Calculated properties

Mo(NH3)Br4* → Mo(NH3)Br3* + Br* on the Mo/N-terminated β-Mo2N(001) surface was studied in harmonic transition-state theory on optB88-vdW//rev-vdW-DF2 (remark: the same calculation in rev-vdW-DF2 missed its lab check on barriers; further bonds break past the saddle), where its log10 of the forward rate coefficient in s⁻¹ at 200 °C equals 11.3, its log10 of the forward rate coefficient in s⁻¹ at 300 °C equals 11.5, its log10 of the forward rate coefficient in s⁻¹ at 400 °C equals 11.7 and its log10(k_rev/s⁻¹) at 300 °C, per site at unit coverages equals 9.4.